Computed values

ordered Li2Se0.25S0.75 in Pm-3m was studied in PBE, where its theoretical band gap equals 3.10 eV.